At the r2SCAN level, ZrNiSn [P63mc] shows an imaginary part of the interband dielectric function at 0.5 eV of 0.73, an imaginary part of the interband dielectric function at 0.75 eV of 17, an imaginary part of the interband dielectric function at 1 eV of 24, an imaginary part of the interband dielectric function at 1.25 eV of 15, an imaginary part of the interband dielectric function at 1.5 eV of 13 and an imaginary part of the interband dielectric function at 2 eV of 23.